First-principles data

Ir(CH3CH(CH2)CH3)F5* → IrF5* + CH3CH(CH2)CH3* on the Al/Ir-terminated IrAl(110) surface
functional: optB88-vdW//rev-vdW-DF2
remark: the same calculation in rev-vdW-DF2 missed its lab check; a bond is so stretched that an adsorbate may be little more than its pieces; the barrier may be far too high, as the path may not begin at the reactant's lowest pose; only an estimate, as no saddle converged
forward barrier Ea,fwd, referenced to the adsorbed reactant: 0.57 eV

the reaction Co(CO)2* → Co(CO)* + CO* on Al/Co-terminated CoAl(110)
functional: r2SCAN+rVV10//rev-vdW-DF2
remark: the same calculation in rev-vdW-DF2 missed its lab check; the energy of spin polarization is rev-vdW-DF2's; the slab's lower magnetic state isn't used
forward barrier Ea,fwd, referenced to the adsorbed reactant: 0.49 eV

the reaction Cu(vtms)* → Cu* + vtms* on Al-terminated θ-CuAl2(001), vtms: vinyltrimethylsilane, SiC5H12
functional: RPBE//rev-vdW-DF2
remark: the saddle has no imaginary mode on a rigid slab; the surface itself rearranges
forward barrier Ea,fwd, referenced to the adsorbed reactant: 0.56 eV

the reaction Mo(NH3)(PF3)2* → Mo(NH2)(PF3)2* + H* on Mo/N-terminated β-Mo2N(001)
functional: rev-vdW-DF2
remark: this method missed its lab check
forward barrier Ea,fwd, referenced to the adsorbed reactant: 0.91 eV

elementary step BH2N(CH3)2* + * → BHN(CH3)2* + H* on Mo(110)
functional: optB88-vdW//rev-vdW-DF2
remark: the same calculation in rev-vdW-DF2 missed its lab check
forward barrier Ea,fwd, referenced to the adsorbed reactant: 0.52 eV
transition-state energy relative to the gas-phase reactant: -1.88 eV

reaction COOH* → CO* + OH* on Ni-terminated δ-Ni2Si(100) (axes b < a < c)
functional: optB88-vdW//rev-vdW-DF2
remark: the same calculation in rev-vdW-DF2 missed its lab check
forward barrier Ea,fwd, referenced to the adsorbed reactant: 0.21 eV

CF3C(O)2CHC(CF3)O* → CHC(CF3)O* + CF3C(O)O* on Rh(211)
functional: optB88-vdW//rev-vdW-DF2
remark: the same calculation in rev-vdW-DF2 missed its lab check
forward barrier Ea,fwd, referenced to the adsorbed reactant: 0.41 eV

CH3C(CH)(O)C(CH)CH2* → CH3C(O)C(CH)CH2* + CH* on Ru(10-11)
functional: rev-vdW-DF2
remark: this method missed its lab check
forward barrier Ea,fwd, referenced to the adsorbed reactant: 0.53 eV

reaction Rh(PF3)* → Rh* + PF3* on Si-terminated MnP-type RhSi(011) (axes b < a < c)
functional: RPBE//rev-vdW-DF2
forward barrier Ea,fwd, referenced to the adsorbed reactant: 1.65 eV

dissociation of adsorbed SiBr2N(CH3)2 into SiBrN(CH3)2* and Br* on Si-terminated t-MoSi2(112) (tetragonal)
functional: rev-vdW-DF2
remark: this method missed its lab check
forward barrier Ea,fwd, referenced to the adsorbed reactant: 0.09 eV

the reaction CHNH2* → NH2* + CH* on Si-terminated HfSi(210) (axes b < c < a)
functional: rev-vdW-DF2
remark: this method missed its lab check
forward barrier Ea,fwd, referenced to the adsorbed reactant: 0.91 eV

CHNH2* → NH2* + CH* on the Si-terminated C49-TiSi2(021) surface (a < c < b)
functional: r2SCAN+rVV10//rev-vdW-DF2
remark: the same calculation in rev-vdW-DF2 missed its lab check
forward barrier Ea,fwd, referenced to the adsorbed reactant: 1.17 eV

AlHI(ads) → AlH(ads) + I(ads) on Al-terminated Al3Ta(110)
functional: RPBE//rev-vdW-DF2
forward barrier Ea,fwd, referenced to the adsorbed reactant: 0.49 eV

elementary step CHC(C)OH* + * → CHC(C)O* + H* on Cu(111)
functional: RPBE//rev-vdW-DF2
forward barrier Ea,fwd, referenced to the adsorbed reactant: 1.73 eV

the reaction SiH3Cl* → SiH2Cl* + H* on Ni/Si-terminated NiSi(111)
functional: r2SCAN+rVV10//rev-vdW-DF2
remark: the same calculation in rev-vdW-DF2 missed its lab check; the saddle is mainly another motion than the bond's breaking
forward barrier Ea,fwd, referenced to the adsorbed reactant: 0.14 eV
transition-state energy relative to the gas-phase reactant: -0.23 eV

decomposition of adsorbed Co(CH3C(O)CHC(CH2)O)(acac) to adsorbed Co(acac) and CH3C(O)CHC(CH2)O fragments on CoSi(100) with Co/Si termination, acac: acetylacetonate
functional: r2SCAN+rVV10//rev-vdW-DF2
remark: the same calculation in rev-vdW-DF2 missed its lab check; the energy of spin polarization is rev-vdW-DF2's; DFT didn't follow the whole path; the slab's lower magnetic state isn't used
forward barrier Ea,fwd, referenced to the adsorbed reactant: 1.28 eV

decomposition of surface-bound CCC to surface C2 and a C adatom on Si-terminated tetragonal WSi2(112)
functional: RPBE//rev-vdW-DF2
remark: the surface itself rearranges
forward barrier Ea,fwd, referenced to the adsorbed reactant: 1.98 eV

the reaction WF3* → WF2* + F* on W(110)
functional: optB88-vdW//rev-vdW-DF2
remark: the same calculation in rev-vdW-DF2 missed its lab check
forward barrier Ea,fwd, referenced to the adsorbed reactant: 0.66 eV

cyclo[CH(SiCl3)CHCHCHCH]* → cyclo[CH(SiCl2)CHCHCHCH]* + Cl* on the Si-terminated (10-12) surface of NbSi2
functional: r2SCAN+rVV10//rev-vdW-DF2
remark: the same calculation in rev-vdW-DF2 missed its lab check; the surface itself rearranges
forward barrier Ea,fwd, referenced to the adsorbed reactant: 1.35 eV
transition-state energy relative to the gas-phase reactant: -0.21 eV

surface reaction CH3CH2CH3* → CH3CHCH3* + H* on the Al-terminated γ-TiAl(110) surface
functional: rev-vdW-DF2
remark: this method missed its lab check
forward barrier Ea,fwd, referenced to the adsorbed reactant: 1.47 eV
transition-state energy relative to the gas-phase reactant: 1.20 eV

CHOH* → CH* + OH* on Co(0001)
functional: rev-vdW-DF2
remark: this method missed its lab check
forward barrier Ea,fwd, referenced to the adsorbed reactant: 0.61 eV

the reaction Ti(N(CH3)2)2(NH3)Cl* → Ti(N(CH3)2)2(HCl)(NH2)* on N/Ti-terminated TiN(100)
functional: optB88-vdW//rev-vdW-DF2
remark: the same calculation in rev-vdW-DF2 missed its lab check
forward barrier Ea,fwd, referenced to the adsorbed reactant: 1.67 eV

SiH2CH3* → CH3* + SiH2* on the Sc/Si-terminated ScSi(010) surface (lattice parameters c < a < b)
functional: rev-vdW-DF2
remark: this method missed its lab check; the program warned about an electronic state
forward barrier Ea,fwd, referenced to the adsorbed reactant: 0.67 eV

the reaction Pt(CO)2* → Pt(CO)* + CO* on Si-terminated PtSi(011) (axes b < a < c)
functional: rev-vdW-DF2
remark: this method missed its lab check
forward barrier Ea,fwd, referenced to the adsorbed reactant: 0.62 eV

CH3* → CH2* + H* on Al/Ni-terminated NiAl(110)
functional: r2SCAN+rVV10//rev-vdW-DF2
remark: the same calculation in rev-vdW-DF2 missed its lab check
forward barrier Ea,fwd, referenced to the adsorbed reactant: 0.89 eV

CHC* dissociation into CH* and C* on the Al/Rh-terminated RhAl(110) surface
functional: r2SCAN+rVV10//rev-vdW-DF2
remark: the same calculation in rev-vdW-DF2 missed its lab check
forward barrier Ea,fwd, referenced to the adsorbed reactant: 2.27 eV

reaction Ta((CH3)3CNH)(NH3)* → Ta((CH3)3CN)(NH3)* + H* on N-terminated ε-TaN(10-11)
functional: RPBE//rev-vdW-DF2
remark: the barrier may be too low, as DFT didn't follow the whole path
forward barrier Ea,fwd, referenced to the adsorbed reactant: 0.34 eV

reaction Mo(cyclo[CCHCHCHCH])(Cp)* → Mo(Cp)* + cyclo[CCHCHCHCH]* on Si-terminated Mo3Si(110)
functional: rev-vdW-DF2
remark: this method missed its lab check
forward barrier Ea,fwd, referenced to the adsorbed reactant: 0.96 eV

Al(C2H5)Cl(ads) → Al(C2H5)(ads) + Cl(ads) on Al-terminated Al3Ti(110)
functional: rev-vdW-DF2
remark: this method missed its lab check; the top lies below the separated reactants or products
forward barrier Ea,fwd, referenced to the adsorbed reactant: 0.23 eV

reaction Hf(N(CH3)2)2(NH)* → Hf(N(CH3)2)2N* + H* on Hf/N-terminated HfN(100)
functional: r2SCAN+rVV10//rev-vdW-DF2
remark: the same calculation in rev-vdW-DF2 missed its lab check; the program warned about an electronic state
forward barrier Ea,fwd, referenced to the adsorbed reactant: 1.44 eV

SiHCl3(ads) → SiHCl2(ads) + Cl(ads) on Si-terminated TaSi2(10-12)
functional: r2SCAN+rVV10//rev-vdW-DF2
remark: the same calculation in rev-vdW-DF2 missed its lab check; a lower path, on which other bonds change too, may exist
forward barrier Ea,fwd, referenced to the adsorbed reactant: 0.54 eV
transition-state energy relative to the gas-phase reactant: 0.13 eV

ring cleavage of surface-bound cyclo[C(C)CCHCHCH] to give the open-chain species CCHCHCHCC* on Ir(211)
functional: optB88-vdW//rev-vdW-DF2
remark: the same calculation in rev-vdW-DF2 missed its lab check
forward barrier Ea,fwd, referenced to the adsorbed reactant: 1.37 eV